Computed values

Within LDA, Co5Pd2 (C2/m) is found to have a net magnetic moment μ of 1.28 μB per atom.